Task: estimate the MGGAC result for an antimony substitutional on lead in lead hafnium oxide (PbHfO₃) (P2₁/m, monoclinic) (12.5% Sb substitution) (remark: doubtful).
Answer: total spin moment ms of the cell 0.333 μ_B and max. atomic spin moment ms 0.018 μ_B

Q: What does PBEsol give for a cadmium substitutional on boron in NaBTiO₄ (I4̄, tetragonal) (site fraction 1/5)?
A: The total spin moment ms of the cell is 1 μ_B and the max. atomic spin moment ms is 0.052 μ_B.

Task: estimate the r2SCAN result for the neutral gallium vacancy (site 2 of 2) in indium gallium nitride (InGa₆N₇) (R3, rhombohedral) (28 atoms per supercell).
Answer: total spin moment ms of the cell 3.001 μ_B and max. atomic spin moment ms 0.532 μ_B

Q: What does TM give for a neutral Sb interstitial in In7As2Sb5 (P1) (42-atom cell) (remark: doubtful: the moment doesn't fit the electron count, so bands are partly filled on this k-mesh)?
A: The total spin moment ms of the cell is 0.750 μ_B and the max. atomic spin moment ms is 0.135 μ_B.

Q: What does r2SCAN+D3(BJ) give for the neutral actinium vacancy in sodium actinium yttrium sulfide (Na₂AcYS₄) (P2/m, monoclinic) (32 atoms per supercell)?
A: The total spin moment ms of the cell is 3 μ_B and the max. atomic spin moment ms is 0.420 μ_B.

Task: estimate the HSE06 result for a sodium substitutional on hafnium in tetragonal SrHfO₃ (site fraction 1/6) (remark: doubtful).
Answer: total spin moment ms of the cell 0.500 μ_B and max. atomic spin moment ms 0.096 μ_B

Task: estimate the mBJ result for a tungsten substitutional on vanadium in zircon-type BiVO₄ (25% W substitution).
Answer: total spin moment ms of the cell 1 μ_B and max. atomic spin moment ms 0.457 μ_B

Task: estimate the PBEsol result for a gallium substitutional on zinc in yttrium zinc oxide (Y₂ZnO₄) (C2/m, monoclinic) (site fraction 1/4).
Answer: total spin moment ms of the cell 1 μ_B and max. atomic spin moment ms 0.072 μ_B